| Compound | Case | Theory | Remark | Result |
|---|---|---|---|---|
| InGaZnO₄ in the amorphous state | O atom (bonded to 1 In and 2 Ga at 1.84 to 2.16 Å), sample 2, generated by quenching, no defect introduced | HSE06 on r2SCAN geometries | such values missed their lab check; a learned potential made the glass | electric quadrupole coupling constant C_Q of the O-17 nucleus 5.04 MHz |
| chlorine segregated at the Rh(111)∥Ti(0001) coincidence interface | one impurity atom per 1.00 nm², near-coincidence match of 16:13 surface cells, in-plane rotation 13.9°, misfit accommodated by straining the titanium 1.6% and 1.6% | RPBE | the same calculation in r2SCAN missed its lab check; an idealized interface, with no sites tried inside the Ti; a lower, rearranged form isn't counted; the conductor would break within itself first | Δ(2γ_int) per solute atom in the Rice-Wang model, solute on the Rh fracture surface (negative = embrittling) -3.96 eV |
| isolated neutral Ne–Rb diatomic system | classical trajectories on the repulsive branch of the lowest potential curve found, at the stated c.m. energy | scalar-relativistic r2SCAN | not checked against measurements | momentum transfer cross-section σmt at a collision energy of 100 eV 3.13 Å²; momentum transfer cross-section σmt at a collision energy of 300 eV 1.77 Å²; momentum transfer cross-section σmt at a collision energy of 1000 eV 0.870 Å²; momentum transfer cross-section σmt at a collision energy of 3000 eV 0.390 Å² |
| RuCp2 adsorbed on Ru(0001) precovered with 7.5 H per nm² | lateral cell area: 1.59 nm² | rev-vdW-DF2 | this method missed its lab check on clean surfaces | surface binding energy of the adsorbate, Eb (negative if bound) -1.05 eV; adsorption energy difference from the bare surface (positive if weaker) 0.09 eV |